With PBEsol ΔSCF on r2SCAN+rVV10 geometries, we obtain for a surface Ir atom (bonded to 9 Ir, and to F of the adsorbate; level with the adsorbate-free surface's top heavy atom; one of 2 alike) beside reacted F2 (split into 2 × F (on Ir)) on uncovered (111) face of iridium (adsorbed at an areal density of 0.98/nm²) (remark: its lab check passed, but had no case like this; other products may be lower) an Ir 4f7/2 core-electron binding energy (CEBE) from E_F on a scale anchored to one measured line of 60.95 eV and a XPS chemical shift of Ir 4f7/2 from the substrate component of 0.14 eV.